{"compound": "Ba2Cu(BO3)2", "space_group": "C2/m", "system": "(31-1) face, top layer O, then B", "method": "r2SCAN", "shift of the outer O atoms toward the vacuum, relative to the slab midplane [Å]": -0.23}